Relaxed structures from a DFT study of O on F's site next to Y on Ca's site in CaF2 (Fm-3m)

They can include metastable forms and reference structures, such as a clean host or a free molecule. Learned potentials proposed many of the starting structures, and made any amorphous part.

A periodic cell (Ca39F79OY, charge +1, net moment 1 μB), relaxed in HSE06:
120
Lattice="-5.4676 8.2014 8.2014 -8.2014 8.2014 -5.4676 -8.2014 -5.4676 8.2014" pbc="T T T"
Ca -8.2 8.158 -5.426
F -6.831 6.825 -4.092
F -6.82 4.099 -1.374
F -4.07 4.112 -1.361
F -9.607 6.832 -1.366
F -6.85 6.832 -1.365
F -9.572 9.568 -1.386
Ca -2.765 2.734 0.04
Ca -10.954 5.47 0.002
Ca -5.476 5.466 0
Ca -8.217 8.19 -0.012
Ca -10.938 10.943 -0.013
F -1.375 1.359 1.343
F -9.575 9.562 1.344
F -6.839 1.383 1.35
F -4.112 1.366 1.373
F -12.335 4.1 1.376
F -9.589 4.106 1.363
F -6.844 4.105 1.365
F -4.108 4.101 1.373
F -12.337 6.841 1.372
F -9.587 6.832 1.366
F -6.843 6.832 1.364
F -12.304 9.573 1.362
F -12.295 12.313 1.368
Ca -2.744 -0.001 2.735
Ca -10.938 2.743 2.736
Ca -5.474 2.746 2.736
Ca -8.214 5.458 2.73
Ca -10.936 8.199 2.732
Ca -13.65 10.94 2.739
Ca -13.641 5.465 2.772
F -7.008 -1.402 4.136
F -4.183 -1.361 4.101
F -6.833 1.343 4.087
F -12.306 1.37 4.11
F -9.566 1.379 4.092
F -4.105 1.374 4.102
F -15.037 4.095 4.09
F -12.304 4.099 4.115
F -9.571 4.098 4.106
F -6.837 4.092 4.105
F -4.104 4.118 4.1
F -15.031 6.837 4.069
F -12.298 6.83 4.11
F -9.576 6.826 4.103
F -6.839 6.829 4.097
F -15.026 9.571 4.102
F -12.28 9.569 4.099
F -9.531 9.559 4.084
F -15.016 12.298 4.102
F -12.252 12.298 4.102
F -15.035 15.027 4.11
Ca -5.459 0.035 5.471
Ca -10.947 0.064 5.488
Ca -13.678 2.737 5.482
Ca -8.197 2.734 5.469
Ca -16.404 5.467 5.465
Ca -10.934 5.457 5.481
Ca -5.466 5.467 5.472
Ca -13.654 8.208 5.472
Ca -8.23 8.155 5.465
Ca -16.393 10.94 5.471
Ca -10.905 10.932 5.465
Ca -13.665 13.66 5.473
F -6.88 -4.078 6.818
F -9.518 -1.44 6.846
F -6.878 -1.433 6.777
F -9.566 1.341 6.848
F -6.834 1.338 6.839
F -12.31 1.381 6.846
F -15.04 4.102 6.841
F -9.564 4.082 6.841
F -6.827 4.094 6.836
F -17.769 6.836 6.827
F -15.032 6.832 6.815
F -12.299 6.835 6.85
F -9.567 6.82 6.839
F -6.833 6.847 6.841
F -17.764 9.569 6.836
F -15.025 9.571 6.828
F -12.278 9.572 6.827
F -9.532 9.561 6.835
F -17.798 12.302 6.834
F -15.046 12.309 6.835
F -12.302 4.102 6.857
Ca -8.198 0.024 8.24
Ca -10.935 2.737 8.213
Ca -13.667 5.469 8.2
Ca -8.194 5.456 8.205
Ca -16.398 8.201 8.182
Ca -10.932 8.202 8.198
Ca -19.106 10.904 8.209
Ca -13.668 10.952 8.183
F -15.029 6.845 9.548
F -15.043 9.587 9.549
F -9.574 -1.362 9.563
F -12.303 1.362 9.571
F -9.565 1.373 9.577
F -15.033 4.089 9.587
F -12.302 4.098 9.608
F -9.564 4.105 9.573
F -17.766 6.829 9.561
F -12.295 6.849 9.595
F -9.565 6.831 9.568
F -20.494 9.584 9.578
F -17.761 9.563 9.571
Ca -10.935 0.002 10.939
Ca -13.675 2.695 10.914
Ca -16.414 5.446 10.865
Ca -10.924 5.468 10.908
Ca -19.118 8.197 10.938
Ca -13.682 8.274 10.863
F -12.298 1.4 12.305
F -17.663 6.824 12.309
F -14.981 4.082 12.373
F -12.341 4.158 12.374
O -15 6.761 12.368
Y -13.685 5.431 13.705
F -14.994 4.124 15.007

A periodic cell (Ca39F79OY), relaxed in HSE06:
120
Lattice="-5.4676 8.2014 8.2014 -8.2014 8.2014 -5.4676 -8.2014 -5.4676 8.2014" pbc="T T T"
F -6.839 6.84 -4.106
Ca -8.201 5.467 -2.729
F -6.832 4.093 -1.365
F -4.077 4.08 -1.367
F -9.559 6.839 -1.363
F -6.831 6.831 -1.37
F -9.56 9.573 -1.383
Ca -2.757 2.731 0.026
Ca -10.934 5.473 -0.001
Ca -5.459 5.457 -0.018
Ca -8.198 8.213 0.008
Ca -10.915 10.946 0.011
F -1.367 1.364 1.336
F -6.84 1.359 1.371
F -4.104 1.357 1.382
F -12.318 4.114 1.361
F -9.576 4.102 1.363
F -6.837 4.096 1.367
F -4.108 4.089 1.373
F -12.323 6.847 1.371
F -9.576 6.835 1.368
F -6.836 6.827 1.357
F -12.29 9.581 1.371
F -9.56 9.574 1.363
F -12.304 12.312 1.366
Ca -2.723 0 2.735
Ca -16.398 2.734 2.732
Ca -10.938 2.737 2.731
Ca -5.484 2.718 2.739
Ca -13.666 5.468 2.732
Ca -8.206 5.457 2.728
Ca -10.918 8.219 2.735
Ca -13.664 10.943 2.739
F -6.758 -1.411 4.139
F -4.074 -1.361 4.095
F -6.833 1.335 4.116
F -12.302 1.367 4.083
F -9.573 1.43 4.094
F -4.089 1.376 4.107
F -15.034 4.101 4.088
F -12.309 4.105 4.096
F -9.571 4.124 4.1
F -6.837 4.08 4.102
F -4.103 4.112 4.104
F -15.031 6.839 4.059
F -12.301 6.836 4.1
F -9.573 6.84 4.099
F -6.84 6.802 4.094
F -15.031 9.573 4.11
F -12.292 9.57 4.1
F -9.542 9.572 4.115
F -15.044 12.304 4.102
F -12.326 12.305 4.104
F -15.033 15.037 4.098
Ca -10.882 -0.057 5.394
Ca -5.437 0.024 5.466
Ca -13.657 2.717 5.467
Ca -8.204 2.724 5.465
Ca -16.396 5.468 5.462
Ca -10.939 5.462 5.467
Ca -5.47 5.465 5.464
Ca -13.661 8.201 5.466
Ca -8.225 8.174 5.467
Ca -16.401 10.937 5.471
Ca -10.93 10.935 5.469
F -6.865 -4.068 6.804
F -6.894 -1.39 6.767
F -9.552 1.335 6.831
F -12.297 1.357 6.827
F -6.818 1.357 6.85
F -15.031 4.097 6.834
F -12.299 4.095 6.834
F -9.566 4.084 6.832
F -6.833 4.107 6.834
F -17.767 6.836 6.838
F -15.033 6.832 6.791
F -12.303 6.831 6.842
F -9.576 6.817 6.837
F -6.841 6.858 6.836
F -17.775 9.574 6.829
F -15.034 9.569 6.832
F -12.297 9.562 6.835
F -17.795 12.303 6.83
F -15.046 12.304 6.837
F -9.527 -1.413 6.906
F -9.557 9.547 6.854
Ca -8.201 0.019 8.224
Ca -10.934 2.711 8.182
Ca -13.669 5.463 8.202
Ca -8.2 5.462 8.199
Ca -16.403 8.205 8.195
Ca -10.952 8.196 8.218
Ca -19.139 10.938 8.203
Ca -13.67 10.92 8.214
F -15.038 6.836 9.494
F -9.572 -1.365 9.591
F -12.3 1.346 9.563
F -9.567 1.367 9.571
F -15.019 4.098 9.589
F -12.287 4.076 9.577
F -9.562 4.094 9.56
F -12.302 6.812 9.591
F -9.561 6.831 9.565
F -17.766 6.856 9.572
F -20.514 9.585 9.562
F -17.785 9.585 9.555
F -15.054 9.566 9.569
Ca -10.938 -0.004 10.941
Ca -13.672 2.703 10.908
Ca -10.911 5.464 10.91
Ca -19.14 8.205 10.934
Ca -16.348 5.538 10.985
Ca -13.74 8.145 10.986
F -12.302 1.393 12.298
F -14.994 4.022 12.34
F -12.363 4.159 12.324
F -17.835 6.839 12.298
O -14.972 6.769 12.361
Y -13.765 5.563 13.569
F -15.011 4.158 14.972

A periodic cell (Ca39F79OY, charge +1, net moment 1 μB), relaxed in DD-r2SCAN (45.6% exact exchange):
120
Lattice="-5.4035 8.1053 8.1053 -8.1053 8.1053 -5.4035 -8.1053 -5.4035 8.1053" pbc="T T T"
F -6.75 6.744 -4.045
F -6.74 4.051 -1.359
F -9.486 6.751 -1.352
F -6.766 6.752 -1.35
F -9.461 9.456 -1.37
F -4.022 4.065 -1.347
Ca -2.732 2.702 0.037
Ca -10.824 5.406 0
Ca -5.412 5.403 0
Ca -8.119 8.094 -0.013
Ca -10.812 10.814 -0.014
F -1.357 1.344 1.328
F -6.757 1.367 1.333
F -9.475 4.057 1.346
F -6.763 4.057 1.348
F -9.474 6.752 1.348
F -6.764 6.751 1.348
F -9.465 9.448 1.327
F -12.16 9.46 1.345
F -4.063 1.351 1.356
F -12.188 4.052 1.358
F -4.06 4.055 1.355
F -12.193 6.759 1.354
F -12.152 12.168 1.351
Ca -2.711 -0.001 2.702
Ca -10.81 2.711 2.703
Ca -5.411 2.714 2.702
Ca -13.481 5.402 2.738
Ca -8.118 5.395 2.697
Ca -10.809 8.103 2.698
Ca -13.493 10.812 2.706
Ca -13.507 16.168 2.742
F -6.756 1.328 4.039
F -9.454 1.365 4.046
F -14.861 4.048 4.039
F -14.855 6.757 4.025
F -6.759 6.754 4.05
F -9.421 9.448 4.035
F -12.137 9.457 4.05
F -6.897 -1.387 4.09
F -4.119 -1.346 4.052
F -12.162 1.356 4.061
F -4.059 1.357 4.051
F -6.757 4.048 4.056
F -12.16 4.051 4.066
F -9.458 4.051 4.057
F -4.056 4.068 4.051
F -9.464 6.747 4.053
F -12.153 6.752 4.061
F -14.85 9.459 4.054
F -14.844 12.154 4.052
F -12.117 12.155 4.053
F -14.861 14.851 4.061
Ca -5.395 0.031 5.403
Ca -10.823 0.066 5.425
Ca -13.517 2.705 5.416
Ca -8.101 2.703 5.405
Ca -16.212 5.403 5.4
Ca -10.806 5.394 5.415
Ca -5.402 5.404 5.407
Ca -13.495 8.112 5.407
Ca -8.133 8.062 5.401
Ca -16.202 10.812 5.405
Ca -10.779 10.806 5.399
Ca -13.506 13.5 5.408
F -6.794 -4.032 6.737
F -6.796 -1.412 6.706
F -17.561 6.756 6.744
F -14.855 6.752 6.736
F -14.85 9.459 6.747
F -12.136 9.461 6.747
F -9.409 -1.418 6.761
F -9.453 1.329 6.768
F -6.754 1.324 6.757
F -12.166 1.367 6.767
F -9.453 4.037 6.761
F -6.748 4.047 6.755
F -14.865 4.055 6.758
F -12.159 4.054 6.773
F -9.456 6.743 6.759
F -12.155 6.755 6.768
F -6.753 6.768 6.76
F -17.556 9.457 6.754
F -9.422 9.452 6.753
F -17.591 12.158 6.754
F -14.871 12.165 6.754
Ca -8.102 0.024 8.141
Ca -10.807 2.707 8.117
Ca -13.508 5.405 8.103
Ca -8.1 5.393 8.108
Ca -16.206 8.104 8.086
Ca -10.804 8.107 8.101
Ca -18.882 10.775 8.112
Ca -13.508 10.823 8.086
F -9.461 -1.347 9.447
F -17.56 6.749 9.446
F -14.855 6.762 9.434
F -14.867 9.475 9.436
F -12.159 1.347 9.458
F -9.454 1.357 9.464
F -14.858 4.04 9.471
F -12.16 4.052 9.492
F -9.454 4.057 9.461
F -12.155 6.769 9.482
F -9.455 6.752 9.455
F -17.553 9.449 9.459
F -20.255 9.472 9.465
Ca -16.226 5.38 10.735
Ca -13.521 8.174 10.737
Ca -10.808 0.002 10.809
Ca -13.515 2.666 10.785
Ca -10.797 5.407 10.783
Ca -18.895 8.099 10.81
F -12.155 1.38 12.161
F -14.811 4.042 12.222
F -12.197 4.101 12.223
F -17.466 6.746 12.163
O -14.826 6.696 12.212
Y -13.518 5.367 13.544
F -14.82 4.074 14.834

A periodic cell (Ca39F79OY), relaxed in DD-r2SCAN (45.6% exact exchange):
120
Lattice="-5.4035 8.1053 8.1053 -8.1053 8.1053 -5.4035 -8.1053 -5.4035 8.1053" pbc="T T T"
F -6.762 6.762 -4.057
Ca -8.106 5.404 -2.697
F -4.03 4.035 -1.351
F -6.752 6.754 -1.353
F -9.449 9.462 -1.363
F -6.754 4.047 -1.349
F -9.448 6.76 -1.348
Ca -2.726 2.701 0.026
Ca -10.807 5.411 0
Ca -5.396 5.395 -0.017
Ca -8.102 8.118 0.007
Ca -10.789 10.82 0.01
F -1.351 1.35 1.325
F -6.757 4.049 1.35
F -12.177 4.066 1.344
F -9.466 4.057 1.346
F -6.756 6.746 1.341
F -12.162 12.17 1.349
F -6.764 1.343 1.358
F -4.058 1.344 1.365
F -4.062 4.044 1.359
F -12.175 6.767 1.354
F -9.463 6.759 1.351
F -12.147 9.47 1.355
F -9.446 9.466 1.351
Ca -2.693 0.003 2.703
Ca -10.812 2.707 2.699
Ca -5.42 2.689 2.708
Ca -13.506 5.408 2.701
Ca -8.11 5.396 2.696
Ca -10.791 8.124 2.703
Ca -13.505 10.816 2.706
F -4.028 -1.344 4.047
F -12.16 1.354 4.035
F -9.462 1.419 4.046
F -14.859 4.055 4.036
F -12.166 4.06 4.048
F -6.761 6.726 4.046
F -14.856 6.76 4.018
F -14.858 14.863 4.049
F -6.674 -1.393 4.092
F -6.754 1.323 4.067
F -4.041 1.362 4.058
F -6.757 4.037 4.054
F -9.46 4.077 4.052
F -4.056 4.062 4.056
F -12.157 6.759 4.05
F -9.462 6.759 4.051
F -14.856 9.463 4.06
F -12.15 9.459 4.052
F -9.432 9.461 4.067
F -14.868 12.162 4.054
F -12.183 12.162 4.056
Ca -10.761 -0.049 5.335
Ca -5.374 0.025 5.402
Ca -13.499 2.689 5.402
Ca -8.108 2.695 5.4
Ca -16.205 5.405 5.398
Ca -10.812 5.4 5.403
Ca -5.407 5.403 5.4
Ca -13.502 8.108 5.403
Ca -8.129 8.08 5.403
Ca -16.21 10.81 5.407
Ca -10.803 10.808 5.404
F -6.791 -4.013 6.718
F -6.806 -1.369 6.696
F -12.153 1.341 6.744
F -14.857 6.754 6.715
F -17.569 9.465 6.75
F -9.416 -1.394 6.831
F -9.442 1.323 6.752
F -6.74 1.343 6.768
F -12.156 4.048 6.754
F -9.456 4.04 6.752
F -14.856 4.051 6.751
F -6.754 4.058 6.754
F -9.465 6.741 6.758
F -17.56 6.758 6.755
F -12.16 6.753 6.76
F -6.76 6.775 6.755
F -9.447 9.438 6.772
F -14.859 9.459 6.751
F -12.155 9.453 6.756
F -17.584 12.161 6.751
F -14.869 12.161 6.757
Ca -8.104 -5.402 8.104
Ca -8.106 0.021 8.128
Ca -10.807 2.683 8.087
Ca -13.51 5.401 8.105
Ca -8.105 5.399 8.102
Ca -16.211 8.11 8.098
Ca -10.824 8.101 8.121
Ca -18.915 10.811 8.105
Ca -13.511 10.796 8.116
F -12.156 1.334 9.449
F -9.451 4.047 9.447
F -14.863 6.758 9.38
F -20.274 9.477 9.45
F -17.577 9.474 9.443
F -9.461 -1.347 9.478
F -9.456 1.353 9.46
F -12.144 4.032 9.463
F -14.845 4.051 9.475
F -12.158 6.736 9.478
F -17.56 6.777 9.458
F -9.448 6.754 9.453
F -14.878 9.458 9.455
Ca -10.81 -0.003 10.812
Ca -13.512 2.673 10.781
Ca -10.783 5.402 10.783
Ca -18.917 8.111 10.806
Ca -16.163 5.471 10.852
Ca -13.576 8.057 10.852
F -12.16 1.374 12.154
F -14.819 3.972 12.197
F -12.212 4.105 12.176
O -14.8 6.694 12.215
F -17.631 6.761 12.153
Y -13.598 5.493 13.417
F -14.839 4.105 14.805

A periodic cell (Ca39F79OY, charge +1, net moment 1 μB), relaxed in r2SCAN:
120
Lattice="-5.4383 8.1575 8.1575 -8.1575 8.1575 -5.4383 -8.1575 -5.4383 8.1575" pbc="T T T"
F -6.793 6.787 -4.072
F -6.784 4.076 -1.368
F -4.05 4.091 -1.355
F -9.552 6.794 -1.361
F -6.811 6.795 -1.359
F -9.522 9.516 -1.378
Ca -2.753 2.719 0.041
Ca -10.896 5.441 0.001
Ca -5.446 5.436 -0.001
Ca -8.172 8.146 -0.014
Ca -10.88 10.884 -0.013
F -6.804 1.376 1.342
F -1.368 1.352 1.338
F -9.522 9.51 1.336
F -4.093 1.358 1.367
F -12.268 4.08 1.366
F -9.538 4.084 1.354
F -6.808 4.083 1.357
F -4.088 4.08 1.366
F -12.271 6.805 1.363
F -9.535 6.796 1.357
F -6.807 6.794 1.355
F -12.236 9.522 1.354
F -12.228 12.247 1.361
Ca -2.73 -0.001 2.72
Ca -10.881 2.73 2.72
Ca -5.448 2.73 2.721
Ca -8.17 5.43 2.714
Ca -10.878 8.156 2.716
Ca -13.576 10.882 2.724
Ca -13.57 5.437 2.754
Ca -13.595 16.272 2.76
F -14.951 6.8 4.049
F -6.966 -1.389 4.109
F -4.159 -1.354 4.079
F -6.8 1.337 4.066
F -12.24 1.362 4.088
F -9.517 1.384 4.072
F -4.085 1.366 4.079
F -14.957 4.073 4.067
F -12.239 4.076 4.091
F -9.52 4.081 4.083
F -6.801 4.073 4.082
F -4.082 4.094 4.078
F -12.232 6.795 4.086
F -9.526 6.791 4.079
F -6.803 6.794 4.075
F -14.945 9.521 4.08
F -12.215 9.519 4.077
F -9.483 9.51 4.061
F -14.933 12.233 4.079
F -12.178 12.233 4.08
F -14.956 14.946 4.088
Ca -5.432 0.035 5.441
Ca -8.152 2.723 5.44
Ca -16.317 5.437 5.434
Ca -10.876 5.429 5.449
Ca -5.436 5.438 5.442
Ca -8.189 8.111 5.436
Ca -13.582 8.164 5.441
Ca -16.306 10.882 5.441
Ca -10.844 10.873 5.437
Ca -13.591 13.587 5.443
Ca -10.88 0.066 5.462
Ca -13.603 2.721 5.45
F -6.84 -1.419 6.746
F -6.84 -4.061 6.783
F -9.476 -1.424 6.814
F -9.509 1.339 6.814
F -6.795 1.335 6.804
F -12.242 1.374 6.81
F -14.961 4.08 6.802
F -12.236 4.079 6.816
F -9.513 4.063 6.804
F -6.79 4.074 6.799
F -17.674 6.799 6.79
F -14.951 6.796 6.774
F -12.234 6.798 6.81
F -9.518 6.784 6.803
F -6.796 6.81 6.803
F -17.67 9.519 6.798
F -14.945 9.52 6.79
F -12.214 9.522 6.79
F -9.485 9.51 6.799
F -17.704 12.237 6.796
F -14.967 12.244 6.798
Ca -16.311 8.156 8.136
Ca -13.596 10.893 8.138
Ca -8.153 0.025 8.196
Ca -10.875 2.724 8.168
Ca -13.594 5.44 8.152
Ca -8.15 5.427 8.16
Ca -10.876 8.158 8.155
Ca -19.006 10.846 8.164
F -9.523 -1.355 9.512
F -12.237 1.354 9.518
F -9.514 1.366 9.526
F -14.949 4.063 9.529
F -9.512 4.083 9.522
F -17.671 6.792 9.511
F -14.951 6.805 9.484
F -12.233 6.811 9.542
F -9.515 6.794 9.516
F -20.384 9.531 9.526
F -17.667 9.512 9.518
F -14.968 9.538 9.496
F -12.236 4.075 9.551
Ca -16.318 5.413 10.804
Ca -10.868 5.439 10.848
Ca -13.619 8.228 10.806
Ca -10.877 0.002 10.88
Ca -13.601 2.68 10.853
Ca -19.012 8.154 10.878
F -12.233 1.389 12.239
F -17.544 6.787 12.244
F -14.912 4.059 12.297
F -12.276 4.13 12.299
O -14.909 6.744 12.285
Y -13.62 5.403 13.631
F -14.925 4.097 14.932

A periodic cell (Ca39F79OY), relaxed in r2SCAN:
120
Lattice="-5.4383 8.1575 8.1575 -8.1575 8.1575 -5.4383 -8.1575 -5.4383 8.1575" pbc="T T T"
F -6.804 6.805 -4.083
Ca -8.158 5.439 -2.715
F -6.797 4.073 -1.358
F -4.057 4.061 -1.36
F -9.508 6.804 -1.356
F -6.796 6.797 -1.362
F -9.51 9.523 -1.372
Ca -8.159 2.707 0.011
Ca -2.744 2.718 0.027
Ca -10.876 5.446 0
Ca -5.431 5.429 -0.018
Ca -8.154 8.17 0.007
Ca -10.858 10.889 0.011
F -1.36 1.359 1.333
F -6.799 6.79 1.349
F -6.806 1.352 1.365
F -4.084 1.352 1.374
F -12.253 4.093 1.353
F -9.526 4.082 1.355
F -6.801 4.076 1.359
F -4.088 4.07 1.367
F -12.254 6.811 1.363
F -9.524 6.801 1.36
F -12.225 9.532 1.364
F -9.508 9.526 1.358
F -12.239 12.247 1.358
Ca -2.71 0.002 2.72
Ca -16.312 2.721 2.718
Ca -10.881 2.724 2.716
Ca -5.455 2.706 2.725
Ca -13.593 5.442 2.718
Ca -8.162 5.43 2.713
Ca -10.861 8.177 2.72
Ca -13.592 10.886 2.724
F -14.952 6.804 4.043
F -6.718 -1.398 4.113
F -4.053 -1.352 4.073
F -6.798 1.332 4.093
F -12.237 1.362 4.062
F -9.523 1.425 4.072
F -4.067 1.371 4.085
F -14.954 4.081 4.065
F -12.244 4.085 4.074
F -9.52 4.103 4.078
F -6.801 4.062 4.08
F -4.082 4.089 4.082
F -12.235 6.801 4.077
F -9.523 6.803 4.077
F -6.804 6.769 4.072
F -14.951 9.525 4.087
F -12.228 9.52 4.078
F -9.493 9.522 4.092
F -14.963 12.24 4.081
F -12.26 12.241 4.082
F -14.953 14.958 4.076
Ca -10.83 -0.049 5.369
Ca -5.408 0.026 5.438
Ca -13.585 2.706 5.437
Ca -8.16 2.712 5.436
Ca -16.31 5.44 5.433
Ca -10.882 5.434 5.438
Ca -5.442 5.438 5.435
Ca -8.183 8.131 5.438
Ca -13.589 8.16 5.437
Ca -16.314 10.88 5.442
Ca -10.873 10.877 5.439
F -6.85 -1.376 6.739
F -6.829 -4.045 6.767
F -9.503 1.332 6.795
F -12.232 1.35 6.788
F -6.783 1.353 6.812
F -14.952 4.077 6.796
F -12.234 4.074 6.797
F -9.516 4.066 6.795
F -6.797 4.085 6.797
F -17.673 6.801 6.8
F -14.953 6.797 6.758
F -12.238 6.796 6.804
F -9.526 6.783 6.801
F -6.804 6.82 6.799
F -17.681 9.525 6.793
F -14.954 9.52 6.795
F -12.233 9.513 6.799
F -9.509 9.499 6.816
F -17.697 12.239 6.794
F -14.965 12.239 6.801
F -9.481 -1.399 6.874
Ca -10.876 2.699 8.139
Ca -8.158 0.022 8.181
Ca -13.597 5.435 8.157
Ca -8.157 5.434 8.154
Ca -16.315 8.163 8.151
Ca -10.894 8.154 8.174
Ca -19.037 10.881 8.158
F -14.959 6.802 9.443
F -9.522 -1.356 9.539
F -12.234 1.342 9.51
F -9.517 1.362 9.521
F -14.941 4.078 9.536
F -12.222 4.057 9.523
F -9.511 4.073 9.508
F -17.673 6.82 9.52
F -12.237 6.779 9.539
F -9.51 6.797 9.513
F -20.404 9.536 9.51
F -17.69 9.535 9.504
F -14.973 9.518 9.517
Ca -13.599 2.689 10.849
Ca -10.88 -0.003 10.882
Ca -10.852 5.436 10.851
Ca -16.267 5.506 10.921
Ca -13.663 8.109 10.922
Ca -19.039 8.163 10.875
F -12.238 1.384 12.233
F -17.742 6.804 12.231
F -14.919 3.998 12.271
F -12.291 4.131 12.252
O -14.898 6.74 12.29
Y -13.688 5.531 13.5
F -14.937 4.131 14.9
